Computed values

According to r2SCAN, NaLiBa2H6 in P4mm, No. 99 has a calculated density of 3.18 g/cm^3, a signed distance to the hull of all other phases (positive above) of 82 meV per atom and an atomisation energy per atom of 2.55 eV per atom. According to r2SCAN, La3CrAs5 in P63/mcm, No. 193 has a calculated density of 6.71 g/cm^3, a signed distance to the hull of all other phases (positive above) of 78 meV per atom, an atomisation energy per atom of 4.53 eV per atom and a DOS at EF of 0.29 per eV per atom. According to r²SCAN+U, TlBa2UO6 in Fm-3m, No. 225 has a calculated density of 8.15 g/cm^3 and a signed distance to the hull of all other phases (positive above) of 49 meV per atom. According to r2SCAN, LiBiP2O7 in P1, No. 1 has a calculated density of 4.61 g/cm^3, a signed distance to the hull of all other phases (positive above) of 21 meV per atom and an atomisation energy per atom of 5.01 eV per atom. According to r2SCAN, AgMg2AlS4 in Pmn21, No. 31 has a calculated density of 2.94 g/cm^3, a signed distance to the hull of all other phases (positive above) of 5 meV per atom and an atomisation energy per atom of 4.00 eV per atom. According to r²SCAN+D4, GaI2Br in P21/c has a calculated density of 4.29 g/cm^3 and a signed distance to the hull of all other phases (positive above) of 4 meV per atom. At the r2SCAN level, GdScBe2Si2 in P-3m1 shows a calculated density of 4.64 g/cm^3, a signed distance to the hull of all other phases (positive above) of 9 meV per atom, an atomisation energy per atom of 4.80 eV per atom and a DOS at EF of 0.47 per eV per atom. According to r²SCAN+D4, (SBrF2)(BF4) in P1 has a calculated density of 2.64 g/cm^3 and a signed distance to the hull of all other phases (positive above) of 27 meV per atom. According to r²SCAN+U, CdNi4O8 in R-3m, No. 166 has a calculated density of 5.20 g/cm^3. At the PBE level, HoB2C2 in P4/mbm, No. 127 shows a calculated density of 6.93 g/cm^3, a signed distance to the hull of all other phases (positive above) of -11 meV per atom and a DOS at EF of 0.18 per eV per atom. According to r2SCAN, Na2VO2 in P-3m1, No. 164 has a calculated density of 3.10 g/cm^3, a signed distance to the hull of all other phases (positive above) of 76 meV per atom, an atomisation energy per atom of 4.35 eV per atom and a DOS at EF of 0.32 per eV per atom. At the r²SCAN+U level, HgVO3 in Pnma, No. 62 shows a calculated density of 8.97 g/cm^3 and a signed distance to the hull of all other phases (positive above) of 198 meV per atom. At the r2SCAN level, Ba2Mn2SnAs4 in P-4m2, No. 115 shows a calculated density of 5.65 g/cm^3, a signed distance to the hull of all other phases (positive above) of 43 meV per atom and an atomisation energy per atom of 3.66 eV per atom. At the r²SCAN+D4 level, Cd(OH)2 (cadmium dihydroxide) in Fdd2, No. 43 shows a calculated density of 5.29 g/cm^3 and a signed distance to the hull of all other phases (positive above) of 28 meV per atom. In the lab, Cd(OH)2 (P-3m1) shows a density of 4.79 g/cm³ (given as specific gravity). According to r2SCAN, NaCuNb2S4 in R3m, No. 160 has a calculated density of 4.83 g/cm^3, a signed distance to the hull of all other phases (positive above) of 84 meV per atom and an atomisation energy per atom of 4.85 eV per atom. According to r2SCAN, EuAuP in P63/mmc, No. 194 has a calculated density of 9.55 g/cm^3, an atomisation energy per atom of 4.06 eV per atom and a DOS at EF of 0.23 per eV per atom. At the r2SCAN level, KCaLaF6 in P-6, No. 174 shows a calculated density of 4.29 g/cm^3, a signed distance to the hull of all other phases (positive above) of 26 meV per atom and an atomisation energy per atom of 5.42 eV per atom. According to r2SCAN, Hf3Mo2N3 in I4/mmm, No. 139 (treated as non-magnetic) has a calculated density of 12.50 g/cm^3, an atomisation energy per atom of 7.07 eV per atom and a DOS at EF of 0.19 per eV per atom. At the r2SCAN level, CsPt4Si4 in I4/m, No. 87 shows a calculated density of 9.86 g/cm^3, a signed distance to the hull of all other phases (positive above) of 82 meV per atom, an atomisation energy per atom of 5.26 eV per atom and a DOS at EF of 0.23 per eV per atom. At the r2SCAN level, MgTi2O4 in R3m, No. 160 shows a calculated density of 4.01 g/cm^3, a signed distance to the hull of all other phases (positive above) of 20 meV per atom, an atomisation energy per atom of 6.30 eV per atom and a DOS at EF of 0.33 per eV per atom. In experiments on MgTi2O4 (spinel, Fd-3m), the density is 4.05 g/cm³ (pycnometry). At the r²SCAN+U+rVV10 level, WTe2Cl6 in P-1 shows a calculated density of 4.33 g/cm^3 and a signed distance to the hull of all other phases (positive above) of 41 meV per atom. At the r2SCAN level, LiBaMg in Imma, No. 74 shows a calculated density of 2.68 g/cm^3, a signed distance to the hull of all other phases (positive above) of 22 meV per atom, an atomisation energy per atom of 1.80 eV per atom and a DOS at EF of 1.08 per eV per atom. At the r²SCAN+rVV10 level, Ba2BiO3I in R-3 shows a calculated density of 4.85 g/cm^3 and an atomisation energy per atom of 4.62 eV per atom. According to r2SCAN, TiMn6Ge6 in P-62m, No. 189 has a calculated density of 6.09 g/cm^3, a signed distance to the hull of all other phases (positive above) of 167 meV per atom, an atomisation energy per atom of 3.73 eV per atom and a DOS at EF of 0.47 per eV per atom.